Computed values

CuYTe2 (P3m1, no. 156), (11-20) slab, 8.6 Å thick film
functional: PBEsol
mean nearest-neighbour distance: 2.636 Å
slab thickness d between the centres of the outermost atoms: 6.957 Å
smallest interatomic separation: 2.515 Å

CoFe3B2 (Fmm2, no. 42), (110) slab, 3.6 Å thick film
functional: PBE
mean nearest-neighbour distance: 1.990 Å
slab thickness d between the centres of the outermost atoms: 2.585 Å
smallest interatomic separation: 1.823 Å

carborundum (P63/mmc, no. 194), (10-10) slab, 4.9 Å thick film
functional: PBEsol
mean nearest-neighbour distance: 1.971 Å
slab thickness d between the centres of the outermost atoms: 3.876 Å
smallest interatomic separation: 1.959 Å

Al2Cd, (100) film, about 9 Å thick ({110} on the underlying cubic axes), with In for the outermost Cd
functional: PBE
mean nearest-neighbour distance: 2.815 Å
thickness d from the bottommost to the topmost atom: 7.514 Å
distance from a substituted site to the nearest host atom in the film: 3.032 Å

Au2K2GeSe4, (010) surface slab, thickness ≈ 10 Å, indices referred to the ordered cell, Te substituted for the outermost Se
functional: PBE
mean nearest-neighbour distance: 2.657 Å
thickness d from the bottommost to the topmost atom: 10.33 Å
distance from a substituted site to the nearest host atom in the film: 2.584 Å

Ni2CeSiGe (I4mm, no. 107), (100) slab, 4.1 Å thick film
functional: PBE
mean nearest-neighbour distance: 2.372 Å
slab thickness d between the centres of the outermost atoms: 3.047 Å
smallest interatomic separation: 2.287 Å

iron diarsenide (Pnnm, no. 58), (010) slab, 15.0 Å thick film
functional: PBE
remark: doubtful
mean nearest-neighbour distance: 2.340 Å
slab thickness d between the centres of the outermost atoms: 13.80 Å
smallest interatomic separation: 2.250 Å

Ti2CN (P-3m1, no. 164), (10-10) slab, 10.4 Å thick film
functional: PBE
mean nearest-neighbour distance: 2.099 Å
slab thickness d between the centres of the outermost atoms: 8.957 Å
smallest interatomic separation: 2.049 Å

L11 CoPt (R-3m, no. 166), (11-20) slab, 6.8 Å thick film
functional: PBE
mean nearest-neighbour distance: 2.533 Å
slab thickness d between the centres of the outermost atoms: 5.323 Å
smallest interatomic separation: 2.423 Å

Co2Si-type dinickel germanide, (001) slab, 3.6 Å thick film
functional: PBE
mean nearest-neighbour distance: 2.390 Å
slab thickness d between the centres of the outermost atoms: 2.337 Å
smallest interatomic separation: 2.299 Å

WSTe (P63mc), sheet, 3 layers
functional: PBE+D3(BJ)
mean nearest-neighbour distance: 2.522 Å
thickness d from the bottommost to the topmost atom: 16.32 Å
average interlayer distance d: 6.457 Å

AlScY2O6 (P-6m2, no. 187), (11-20) slab, 3.5 Å thick film
functional: PBEsol
mean nearest-neighbour distance: 1.946 Å
slab thickness d between the centres of the outermost atoms: 2.283 Å
smallest interatomic separation: 1.777 Å

RuRh (R-3m), (11-20) surface, 4.0 Å film
functional: PBE
mean nearest-neighbour distance: 2.523 Å
slab thickness d between the centres of the outermost atoms: 2.506 Å
smallest interatomic separation: 2.427 Å

LiNbO3-type magnesium metasilicate, (11-20) slab, 7.3 Å thick film
functional: r2SCAN
mean nearest-neighbour distance: 1.722 Å
slab thickness d between the centres of the outermost atoms: 7.101 Å
smallest interatomic separation: 1.600 Å

LiMgPdHg (F-43m), (110) surface, 6.9 Å film
functional: PBE
mean nearest-neighbour distance: 2.746 Å
slab thickness d between the centres of the outermost atoms: 4.990 Å
smallest interatomic separation: 2.704 Å

LaY (R3m), (11-20) surface, 7.4 Å film
functional: PBE
mean nearest-neighbour distance: 3.504 Å
slab thickness d between the centres of the outermost atoms: 5.689 Å
smallest interatomic separation: 3.414 Å

AlAg3 (I4/mmm, no. 139), (100) slab, 8.0 Å thick film
functional: PBEsol
mean nearest-neighbour distance: 2.743 Å
slab thickness d between the centres of the outermost atoms: 5.973 Å
smallest interatomic separation: 2.697 Å

metallic silver, (111) slab, 12.0 Å thick film
functional: PBE
mean nearest-neighbour distance: 2.922 Å
slab thickness d between the centres of the outermost atoms: 9.537 Å
smallest interatomic separation: 2.917 Å

Ta3CN2 (Amm2, no. 38), (010) slab, 9.2 Å thick film
functional: PBE
mean nearest-neighbour distance: 2.053 Å
slab thickness d between the centres of the outermost atoms: 8.247 Å
smallest interatomic separation: 1.978 Å

ordered W0.4Mo0.6, (100) surface slab, around 13 Å thick, {211} surface in the parent cubic setting, substitutional Co on the outermost Mo sites
functional: PBEsol
mean nearest-neighbour distance: 2.514 Å
thickness d from the bottommost to the topmost atom: 10.55 Å
distance from a substituted site to the nearest host atom in the film: 2.321 Å

SrCu2Sb2 (P4/nmm), (100) surface, 6.8 Å film
functional: r2SCAN
mean nearest-neighbour distance: 2.752 Å
slab thickness d between the centres of the outermost atoms: 4.949 Å
smallest interatomic separation: 2.553 Å

CrTiC2 (R-3m, no. 166), (10-10) slab, 3.4 Å thick film
functional: PBE
remark: doubtful
mean nearest-neighbour distance: 1.966 Å
slab thickness d between the centres of the outermost atoms: 2.289 Å
smallest interatomic separation: 1.906 Å

h-gallium monotelluride, ultrathin sheet, 3 layers thick
functional: PBE+D3(BJ)
mean nearest-neighbour distance: 2.564 Å
thickness d from the bottommost to the topmost atom: 21.74 Å
average interlayer distance d: 8.360 Å

Si2CGe (Pmn21, no. 31), (100) slab, 5.1 Å thick film
functional: PBEsol
mean nearest-neighbour distance: 2.002 Å
slab thickness d between the centres of the outermost atoms: 4.682 Å
smallest interatomic separation: 1.824 Å